Calculated properties

r²SCAN gives KHSO3 in P-1 a volume of 13.4 Å³/atom. PET-OMat-S (machine-learned potential) predicts that YPt2Pb in P63/mmc has a volume of 21.5 Å³/atom. r2SCAN+D4 gives Sr2AlInBi4 in P4/mmm (1 + 1 superlattice) a volume of 30.1 Å³/atom. SevenNet-0 (machine-learned potential) predicts that Ag2SnAsP in P2/m (1 + 1 superlattice) has a volume of 21.7 Å³/atom. r²SCAN predicts that Y4AlGaSn4 in Pmmn (2 + 2 superlattice) has a volume of 25.5 Å³/atom. r²SCAN predicts that K4Ge4As2SbP in Cm has a volume of 28.0 Å³/atom. WC gives Pb3SnS4 in Pmm2 a volume of 25.7 Å³/atom. PET-OMat-S (machine-learned potential) predicts that gamma-TiAl in P4/mmm has a volume of 16.2 Å³/atom.